Calculated properties

Calculations on the Ge-C pair (GeSi–CSi) in alpha-quartz SiO2 (charge 0, atom: C with 4 O at 1.39 to 1.41 Å, part of the defect) with r2SCAN ΔSCF (remark: such values missed their lab check) yield a core-level C 1s binding-energy shift (relative to C on Si's site at charge 0) of -0.18 eV, an initial-state part of the C 1s shift (relative to C on Si's site at charge 0) of -0.11 eV and a final-state (screening) part of the C 1s shift (relative to C on Si's site at charge 0) of -0.07 eV.
Calculations on a C atom (in C5H7O; bonded to 3 H and C; one of 2 alike) of reacted acetylacetone (enol) (split into C5H7O (on Si) and OH (on Si)) on clean Si(100)-p(2×2) with buckled dimers (coverage = 0.85/nm2) with r2SCAN ΔSCF on r2SCAN+rVV10 geometries (remark: not checked against measurements; other products may be lower; less sure, as electrons probably drifted into a level that the hole pulls down) yield a core-level C 1s binding-energy shift (relative to C bonded to 3 H and C in gaseous Hacac, 1.49 Å from its heavy neighbour) of -1.04 eV and a final-state (screening) part of the C 1s shift (relative to C bonded to 3 H and C in gaseous Hacac, 1.49 Å from its heavy neighbour) of -2.09 eV.
Calculations on a C atom (in C2F3O2, which has no bond to the surface; bonded to 2 O and C) of reacted CF3COOH (split into C2F3O2 (with no bond to the surface) and H (on N)) on NH2/NH-terminated β-Si3N4(0001) with 6.0 NH2 nm⁻² and 6.0 NH nm⁻² (coverage = 0.67/nm2) with PBEsol ΔSCF on r2SCAN+rVV10 geometries (remark: not checked against measurements; other products may be lower; less sure, as electrons probably drifted into a level that the hole pulls down) yield a core-level C 1s binding-energy shift (relative to C bonded to 2 O and C in gaseous CF3COOH) of -4.01 eV.
Calculations on a C atom (bonded to 3 F and C; one of 2 alike) of intact adsorbed hexafluoroacetylacetone (enol) on bare, unpassivated (100) TiN (coverage = 0.86/nm2) with RPBE ΔSCF on r2SCAN+rVV10 geometries (remark: not checked against measurements; at best metastable, as a reacted form is lower) yield a core-level C 1s binding-energy shift (relative to C bonded to 3 F and C in gaseous Hhfac, 1.34, 1.34, 1.34 and 1.52 Å from its heavy neighbours, after adding the adsorbate-free surface's work function) of -4.22 eV.
With RPBE ΔSCF on r2SCAN+rVV10 geometries, we obtain for a C atom (bonded to 3 H and C) of intact adsorbed EtI on Ru(0001) surface with a 1/4 ML p(2×2) oxygen adlayer in hcp hollow sites (coverage = 0.99/nm2) (remark: not checked against measurements) a core-level C 1s binding-energy shift (relative to C bonded to 3 H and C in gaseous EtI, after adding the adsorbate-free surface's work function) of -1.19 eV.
With RPBE ΔSCF on r2SCAN+rVV10 geometries, we obtain for a C atom (in C6H6N; bonded to H and 2 C, and to 2 Mo of the surface; one of 2 alike) of the adsorbed product of the step aniline → NHPh* + H* (aniline dissociates at a bond to H) on Mo(110) (clean surface) (coverage = 0.89/nm2) (remark: not checked against measurements; the product may have lower forms) a core-level C 1s binding-energy shift (relative to C bonded to H and 2 C in gaseous aniline, 1.39 and 1.40 Å from its heavy neighbours, after adding the adsorbate-free surface's work function) of -0.75 eV.
Calculations on a C atom (bonded to 2 C and O, and to Ni of the surface) of intact adsorbed hexafluoroacetylacetone (enol) on bare NiSi(010), in the setting Pnma, whose b is the shortest axis (coverage 0.89 per nm²) with r2SCAN ΔSCF on r2SCAN+rVV10 geometries (remark: not checked against measurements; the thin slab distorts; the surface is metastable, as it has a lower form) yield a core-level C 1s binding-energy shift (relative to C bonded to O and 2 C in gaseous Hhfac, 1.23, 1.43 and 1.54 Å from its heavy neighbours, after adding the adsorbate-free surface's work function) of -3.55 eV, an initial-state part of the C 1s shift (relative to C bonded to O and 2 C in gaseous Hhfac, 1.23, 1.43 and 1.54 Å from its heavy neighbours, after adding the adsorbate-free surface's work function) of -0.46 eV and a final-state (screening) part of the C 1s shift (relative to C bonded to O and 2 C in gaseous Hhfac, 1.23, 1.43 and 1.54 Å from its heavy neighbours, after adding the adsorbate-free surface's work function) of -3.09 eV.
With HSE06 ΔSCF, we obtain for a C atom (bonded to 1 H at 1.09 Å and 3 C at 1.63 to 1.65 Å; 1.5 Å from the defect's centre; 0.9 Å into the 4H-SiC from the interface at the Si face (0001) of 4H-SiC) at a regular C-C bond with added H (charge +1; 0.2 Å into the 4H-SiC from the interface at the Si face (0001) of 4H-SiC) in a stack of SiO2/4H-SiC (polar faces, model 4) (remark: atoms' shifts narrowly missed their lab check; one small model of the interface; the passivant doesn't stay bonded at the defect) a core-level C 1s binding-energy shift (relative to the same atom without the defect) of 0.54 eV.
With RPBE ΔSCF on r2SCAN+rVV10 geometries, we obtain for a C atom (in C9H15Pt; bonded to 3 H and Pt; C-Pt 2.04 Å; one of 2 alike) of the adsorbed product of the step Pt(MeCp)Me3 → C9H15Pt* + H* (Pt(MeCp)Me3 dissociates at a C-H bond of the ring's methyl) on Ir(111) (clean surface) (coverage = 0.98/nm2) (remark: not checked against measurements; the product may have lower forms; a charge-transfer final state, so the main line may lie higher) a core-level C 1s binding-energy shift (relative to C bonded to 3 H and Pt in gaseous Pt(MeCp)Me3, after adding the adsorbate-free surface's work function) of 0.25 eV.
With PBEsol ΔSCF on r2SCAN+rVV10 geometries, we obtain for a C atom (bonded to N and 3 C) of intact adsorbed tBuNH2 on amorphous Al2O3 with 7.2 OH per nm² (coverage 0.90 per nm²) (remark: not checked against measurements; one small patch, and a learned potential made the glass; the surface is metastable, as it has a lower form) a core-level C 1s binding-energy shift (relative to C bonded to N and 3 C in gaseous tBuNH2) of 0.46 eV.
Calculations on a C atom (bonded to H, 2 C and Ru; one of 4 alike) of intact adsorbed tricarbonyl(1,3-cyclohexadiene)ruthenium on hydroxylated monoclinic HfO2(-111), with 2.3 terminal OH and 2.3 bridging OH per nm² (coverage 0.76 per nm²) with r2SCAN ΔSCF on r2SCAN+rVV10 geometries (remark: not checked against measurements) yield a core-level C 1s binding-energy shift (relative to C bonded to H, 2 C and Ru in gaseous Ru(chd)(CO)3, 1.43, 1.51 and 2.22 Å from its heavy neighbours) of -0.19 eV, an initial-state part of the C 1s shift (relative to C bonded to H, 2 C and Ru in gaseous Ru(chd)(CO)3, 1.43, 1.51 and 2.22 Å from its heavy neighbours) of 0.68 eV and a final-state (screening) part of the C 1s shift (relative to C bonded to H, 2 C and Ru in gaseous Ru(chd)(CO)3, 1.43, 1.51 and 2.22 Å from its heavy neighbours) of -0.87 eV.
With HSE06 ΔSCF on r2SCAN+rVV10 geometries, we obtain for a C atom (in C2H6Al; bonded to 3 H and Al; C-Al 1.96 Å) of reacted AlMe2Cl (split into C2H6Al (on O) and Cl (on Zn)) on (0001) face of wurtzite-structure ZnO after hydroxylation, carrying 5.6 OH bridges per nm² (coverage = 0.92/nm2) (remark: not checked against measurements; the slab has an unscreened polarization field; other products may be lower) a core-level C 1s binding-energy shift (relative to C bonded to 3 H and Al in gaseous AlMe2Cl) of -3.65 eV.
With PBEsol ΔSCF on r2SCAN+rVV10 geometries, we obtain for a C atom (in C6H16NSi; bonded to H, N and 2 C; one of 2 alike) of reacted SiH3(NiPr2) (split into C6H16NSi (on Cu) and H (on Cu)) on Cu(111) (clean surface) (coverage = 1.14/nm2) (remark: not checked against measurements; other products may be lower; the hole is probably overscreened in this small cell; a charge-transfer final state, so the main line may lie higher) a core-level C 1s binding-energy shift (relative to C bonded to H, N and 2 C in gaseous SiH3(NiPr2), after adding the adsorbate-free surface's work function) of -0.40 eV.
With PBEsol ΔSCF on r2SCAN+rVV10 geometries, we obtain for a C atom (in C5H3F6O2; bonded to 3 F and C; one of 2 alike) of reacted hexafluoroacetylacetone (enol) (turned into C5H3F6O2 (with H from the slab, on Si)) on H/Si0.5Ge0.5(100)-(2×1) with two H per dimer, one on each atom (coverage = 0.82/nm2) (remark: not checked against measurements; one random arrangement of the alloy; other products may be lower) a core-level C 1s binding-energy shift (relative to C bonded to 3 F and C in gaseous Hhfac, 1.34, 1.34, 1.34 and 1.52 Å from its heavy neighbours) of -2.10 eV.
With r2SCAN ΔSCF on r2SCAN+rVV10 geometries, we obtain for a C atom (in C8H21N2Si; bonded to N and 3 C; C-N 1.48 Å, C-C 1.52 to 1.53 Å) of reacted SiH2(NHtBu)2 (split into C8H21N2Si (on Co and Si) and H (on Co and Si)) on adsorbate-free CoSi2(111) cut to expose an intact Si-Co-Si sandwich layer (coverage = 0.91/nm2) (remark: not checked against measurements; other products may be lower; the hole is probably overscreened in this small cell; a charge-transfer final state, so the main line may lie higher) a core-level C 1s binding-energy shift (relative to C bonded to N and 3 C in gaseous SiH2(NHtBu)2, after adding the adsorbate-free surface's work function) of 0.02 eV and a final-state (screening) part of the C 1s shift (relative to C bonded to N and 3 C in gaseous SiH2(NHtBu)2, after adding the adsorbate-free surface's work function) of -1.39 eV.
Calculations on a C atom (in C5H16NSi2; bonded to 3 H and Si; one of 5 alike) of reacted SiMe3(NHSiMe3) (split into C5H16NSi2 (on W) and CH3 (on W)) on W(110) (clean surface) (coverage = 0.88/nm2) with PBEsol ΔSCF on r2SCAN+rVV10 geometries (remark: not checked against measurements; other products may be lower) yield a core-level C 1s binding-energy shift (relative to C bonded to 3 H and Si in gaseous SiMe3(NHSiMe3), after adding the adsorbate-free surface's work function) of -0.82 eV.
Calculations on a C atom (bonded to 3 H and Si; C-Si 1.85 Å) of intact adsorbed SiMe2(NMe2)2 on bare, unpassivated (10-10) AlN (coverage = 1.08/nm2) with HSE06 ΔSCF on r2SCAN+rVV10 geometries (remark: not checked against measurements; at best metastable, as a reacted form is lower) yield a core-level C 1s binding-energy shift (relative to C bonded to 3 H and Si in gaseous SiMe2(NMe2)2) of 0.40 eV.
With PBEsol ΔSCF on r2SCAN+rVV10 geometries, we obtain for a C atom (in C3H9Si; bonded to 3 H and Si; one of 3 alike) of the adsorbed product of the step O-H* + SiMe3(NMe2) → O-SiMe3* + HNMe2 on Ge(100)-(2×1), with one OH and one H on each dimer, and every OH on the same side of the row (coverage 0.78 per nm²) (remark: not checked against measurements; the product may have lower forms) a core-level C 1s binding-energy shift (relative to C bonded to 3 H and Si in gaseous SiMe3(NMe2)) of -1.24 eV.
With PBEsol ΔSCF on r2SCAN+rVV10 geometries, we obtain for a C atom (bonded to 3 H and O) of intact adsorbed MeOH on bare, unpassivated amorphous InGaZnO4 (coverage = 0.86/nm2) (remark: not checked against measurements; one small patch, and a learned potential made the glass) a core-level C 1s binding-energy shift (relative to C bonded to 3 H and O in gaseous MeOH) of 0.06 eV.
Calculations on a C atom (bonded to 3 H and N; one of 6 alike) of intact adsorbed HfCp(NMe2)3 on bare, unpassivated (110) RuAl (coverage = 1.00/nm2) with RPBE ΔSCF on r2SCAN+rVV10 geometries (remark: not checked against measurements; partly dissociated, with a bond stretched by over 18%; at best metastable, as a reacted form is lower) yield a core-level C 1s binding-energy shift (relative to C bonded to 3 H and N in gaseous HfCp(NMe2)3, after adding the adsorbate-free surface's work function) of -0.64 eV.